According to LAK on r²SCAN geometries, GaAlAs2 (P-4m2) with a substitutional O concentration of 3.4×10²⁰/cm³ (1.56% of As lattice sites) (ordered alloy, periodic array of neutral dopants, at the undoped r2SCAN lattice, site symmetry mm2, no spin-orbit coupling) (remark: not checked against measurements; another form is close in energy, and other methods may prefer it) has a calculated center of gravity of the minority-spin in-gap impurity band relative to the valence-band maximum of 1.63 eV, a calculated lowest energy of the in-gap impurity band in the minority-spin channel with respect to the valence band edge of 1.31 eV, a calculated in-gap IB maximum, E_max − E_v (minority spin) of 1.77 eV, a percentage occupancy of the spin-down (minority) impurity band in the gap of 0.0 %, a fraction of the minority-spin in-gap impurity band localized on O of 7 % and a combined contribution of the sites adjacent to the O dopant to the spin-minority defect band in the gap of 42 %.
At the HSE06 on r²SCAN geometries level, the F-43m phase of AlSb with Ge-for-Al substitution at 6.25% of the Al positions (doping level 1.1×10²¹ cm⁻³) (periodic doping, neutral charge state, lattice vectors held at pristine r2SCAN+rVV10 values, SOC off) (remark: not checked against measurements; its carriers are neither clearly free nor bound) shows a calculated center of gravity of the minority-spin in-gap impurity band relative to the valence-band maximum of 1.46 eV, a calculated lowest energy of the in-gap impurity band in the minority-spin channel with respect to the valence band edge of 1.01 eV, a calculated in-gap IB maximum, E_max − E_v (minority spin) of 1.58 eV, a percentage occupancy of the spin-down (minority) impurity band in the gap of 24 %, a fraction of the minority-spin in-gap impurity band localized on Ge of 20 % and a combined contribution of the sites adjacent to the Ge dopant to the spin-minority defect band in the gap of 45 %.
At the r²SCAN level, O-doped 3C-SiC (F-43m) with 6.25% of the Si sites substituted (3.0×10²¹ cm⁻³) (ordered uncharged dopants of point symmetry mm2, r2SCAN-optimized lattice of the undoped material, spin-orbit effects ignored) (remark: not checked against measurements) shows a calculated center of gravity of the minority-spin in-gap impurity band relative to the valence-band maximum of 1.66 eV, a calculated lowest energy of the in-gap impurity band in the minority-spin channel with respect to the valence band edge of 1.36 eV, a calculated in-gap IB maximum, E_max − E_v (minority spin) of 1.84 eV, a percentage occupancy of the spin-down (minority) impurity band in the gap of 0.0 %, a fraction of the minority-spin in-gap impurity band localized on O of 9 % and a combined contribution of the sites adjacent to the O dopant to the spin-minority defect band in the gap of 45 %.
At the HSE06 on r²SCAN geometries level, AlSb:Ge (F-43m, N_Ge = 5.4×10²⁰ cm⁻³, 3.12% of Al sites) (periodic doping, neutral charge state, lattice vectors held at pristine r2SCAN+rVV10 values, SOC off) (remark: not checked against measurements) shows a calculated center of gravity of the minority-spin in-gap impurity band relative to the valence-band maximum of 1.54 eV, a calculated lowest energy of the in-gap impurity band in the minority-spin channel with respect to the valence band edge of 1.18 eV, a calculated in-gap IB maximum, E_max − E_v (minority spin) of 1.62 eV, a percentage occupancy of the spin-down (minority) impurity band in the gap of 0.0 %, a fraction of the minority-spin in-gap impurity band localized on Ge of 20 % and a combined contribution of the sites adjacent to the Ge dopant to the spin-minority defect band in the gap of 44 %.